DFT results

| crystal | case | method | remark | mean initial-state ΔEB(O 1s) relative to the same atoms with no defect [eV] |
|---|---|---|---|---|
| amorphous InGaZnO4 of low density (5.53 g/cm³) | 12 O atoms (those within 4 Å of the defect) at an O vacancy (charge 0; the missing O was bonded to 3 In; nearest metals In at 1.8 Å, In at 2.3 Å, In at 2.3 Å, Ga at 3.6 Å and Zn at 3.6 Å) | r²SCAN | not checked against measurements; a learned potential made the glass | 0.10 |